Relaxed structures from a DFT study of the gas-phase oxygen transfer NbCp(CO)3 + N2O → NbOCp(CO)3 + N2

They can include metastable forms and fragments. Learned potentials proposed many of the starting structures.

A free molecule (8 C, 5 H, 1 Nb and 4 O atoms, singlet), relaxed in ωB97X-D3(BJ):
18
pbc="F F F"
Nb -0.728 -0.219 -0.636
C 1.54 0.383 0.563
H 2.482 0.526 0.032
C 1.059 -0.841 1.079
H 1.578 -1.799 1.029
C -0.205 -0.6 1.691
H -0.804 -1.326 2.241
C -0.497 0.791 1.546
H -1.358 1.312 1.967
C 0.591 1.39 0.847
H 0.687 2.445 0.589
C -0.555 -2.462 -0.656
O -0.525 -3.586 -0.784
C 0.687 -0.089 -2.198
O 1.433 -0.025 -3.058
C -1.454 1.856 -1.111
O -1.865 2.852 -1.462
O -2.066 -0.608 -1.679

The reactants' complex (8 C, 5 H, 2 N, 1 Nb and 4 O atoms, singlet), relaxed in ωB97X-D3(BJ):
20
pbc="F F F"
Nb -0.252 -0.05 -0.476
C -0.657 0.343 1.872
H -1.683 0.485 2.212
C 0.003 -0.902 1.737
H -0.399 -1.867 2.041
C 1.295 -0.665 1.166
H 2.071 -1.412 1.009
C 1.419 0.747 0.951
H 2.308 1.27 0.601
C 0.203 1.359 1.392
H -0.02 2.426 1.387
C -0.317 1.944 -1.367
O -0.314 2.962 -1.861
C -0.683 -2.176 -0.739
O -0.869 -3.28 -0.909
C 1.472 -0.385 -1.674
O 2.386 -0.566 -2.331
N -1.217 -0.258 -2.412
N -2.362 -0.091 -1.973
O -2.384 0.116 -0.625
